Computed values

Formula & Symmetry & System & Functional & Result & experiment \\
\hline
CuPtBiS3 & P212121 & - & r²SCAN & formation energy -0.48 eV per atom & - \\
Re6SiTa3V2 & Cmmm & - & r²SCAN & formation energy -0.39 eV per atom & - \\
OY3 & P6322 & point defect Va_Y^0, 24 atoms/cell & r²SCAN & mean outward shift of the defect site's first shell of neighbours 0.267 Å; largest shift of a host atom 0.272 Å & - \\
AlW & - & thin film exposing the (001) face, approximately 12 Å thick, {100} in cubic notation, with platinum replacing the outermost aluminum & HSE06 & work function 5.16 eV & - \\
CsFeGaF6 & P312 & (11-20) surface, 5.4 Å film & r²SCAN & ionization potential 3.64 eV & - \\
Cd5Rh2 & Pbam & point defect Va_Cd^0 (site 3 of 3), Rh-rich environment, 28 atoms per supercell & PBEsol & formation energy 1.00 eV & - \\
Ir2TaZr & P4/mmm & point defect Au_Ir, 1 out of 16 & r²SCAN & density of states within about 0.4 eV of the Fermi level 0.693 states/eV per atom & - \\
Bi3InTe4 & I4/mmm & (100) slab, thickness t = 16.0 Å & r²SCAN & surface energy 0.21 J/m² & - \\
NbRu4Y3 & P4/mmm & (110) slab, thickness t = 6.9 Å & HSE06 & work function 3.87 eV & - \\
C2TaTi & P4mm & vanadium on the Ta site (site 3 of 3), 1 out of 12 & PBEsol & density of states within about 0.4 eV of the Fermi level 0.296 states/eV per atom & - \\
FLi & - & - & PBEsol & calculated band gap 9.09 eV & band gap 13.6 eV (direct, at zone centre) \\
LaO3Yb & Pnma & (100) slab, thickness t = 6.0 Å & PBEsol & work function 4.71 eV & - \\